First-principles data

Crystal & System & Functional & Remark & Result \\
\hline
unsupported (011) nanosheet comprising 7 cationic layers of orthorhombic Pbcn-ZrO$_{2}$ & indexed on a 5.0 × 5.6 × 5.2 Å cell, bare & r²SCAN+rVV10 & not checked against measurements; the Pbcn crystal isn't quite a minimum; the film left that phase as it relaxed, and what it became depends on the search & mean cation Bader charge Q$_{B}$ in cation layer 1 from the surface, averaged over the upper and lower faces 2.58 e; mean cation Bader charge Q$_{B}$ in cation layer 2 from the surface, averaged over the upper and lower faces 2.66 e; mean cation Bader charge Q$_{B}$ in cation layer 3 from the surface, averaged over the upper and lower faces 2.68 e; mean cation Bader charge Q$_{B}$ in cation layer 4 from the surface, averaged over the upper and lower faces 2.67 e \\
free-standing Hf$_{0.5}$Zr$_{0.5}$O$_{2}$ slab (parent phase: tetragonal P42/nmc, orientation: (101), cation layers: 5) & indexed on a 3.6 × 3.6 × 5.2 Å cell, Hf and Zr in alternate planes, bare & r²SCAN+rVV10 & not checked against measurements & mean cation Bader charge Q$_{B}$ in cation layer 1 from the surface, averaged over the upper and lower faces 2.67 e; mean cation Bader charge Q$_{B}$ in cation layer 2 from the surface, averaged over the upper and lower faces 2.69 e; mean cation Bader charge Q$_{B}$ in cation layer 3 from the surface, averaged over the upper and lower faces 2.69 e \\
slab model of the monoclinic HfO$_{2}$ (001) surface (P21/c, free-standing, 6 cation layers) & with 3 H2O taken up on each face per 26 Å² cell & r²SCAN+rVV10 & not checked against measurements & mean cation Bader charge Q$_{B}$ in cation layer 1 from the surface, averaged over the upper and lower faces 2.66 e; mean cation Bader charge Q$_{B}$ in cation layer 2 from the surface, averaged over the upper and lower faces 2.65 e; mean cation Bader charge Q$_{B}$ in cation layer 3 from the surface, averaged over the upper and lower faces 2.65 e \\